formula & symmetry & system & functional & remark & surface energy γ [J/m²] \\
\hline
(100)-oriented Ga3Al2N2P3 surface & No. 119 & 7.2 Å thick & DFT-r2SCAN & doubtful: the cells may differ in a second way, such as a distortion that only some of them made, so their differences needn't come from the stated change & 0.88 \\
(110)-oriented Sr3CaS4 surface & No. 123 & 8.8 Å thick & AM05 & doubtful: it includes the strain energy of another functional's geometry & 0.45 \\